D022 TaAl3 [I4/mmm] by SevenNet-0 (machine-learned potential) => E_form -0.32 eV per atom [expt.: formation enthalpy -95.3 kJ/mol (298 K, Knudsen effusion mass spectrometry)]
Ga5BAs6 [P3m1], +3% biaxial strain in the (10-10) plane by SevenNet-l3i5 (machine-learned potential) => average volume per atom 22.8 Å3/atom
sodium niobium oxide [R3m], +0.8% uniaxial strain along [0001] by LDA => calculated Eg 2.36 eV [expt.: unstrained NaNbO3 (Pbcm): band gap 3.48 eV]
ordered SnSe0.25S1.75, two-dimensional (2D) nanosheet by GGA-PBEsol => length of lattice vector a 7.320 Å, mean NN distance 2.579 Å, out-of-plane distance between the outermost atoms 3.108 Å